Calculated properties

compound  symmetry  case  theory  remark  N(E) within ~0.4 eV of E_F [states/eV per atom]
diamond-cubic Ge  Fd-3m  Sb substituting for Ge, 1 in 32  GGA-PBEsol  -  0.137
zirconium carbosulfide MAX phase  -  neutral carbon monovacancy (V_C), 32 atoms per supercell  GGA-PBEsol  doubtful  0.331
Hf4CN  Cmmm  vanadium substitutional on hafnium (next to 1 C and 2 N), doped with 6.25% vanadium  rSCAN  -  0.442
A15 AlMo3  -  neutral aluminum-on-molybdenum antisite defect (Al_Mo), 32 atoms per supercell  GGA-PBE  -  0.494
NiNbSi  F-43m  iron substitutional on nickel (Fe_Ni), on 1 of 8 sublattice sites  GGA-PBE  doubtful  0.696
In6AgNi5  Pmmm  -  GGA-PBEsol  -  0.532
Bi2Te  P-3m1  -  r2SCAN+rVV10  doubtful  0.501
Ga4N3P  P3m1  -  r²SCAN  -  0.049
ScMgB4  Pmmm  neutral magnesium monovacancy (V_Mg), 24 atoms per supercell  GGA-PBE  -  0.203
Sc2YN3  I4/mmm  -  GGA-PBE  -  0.034
MoZrS4  P-6m2  selenium substitutional on sulfur (Se_S) (next to 3 Mo), on 1 of 16 sublattice sites  r2SCAN+D3(BJ)  doubtful  0.162
NbTaN2  P-6m2  -  GGA-PBE  -  0.187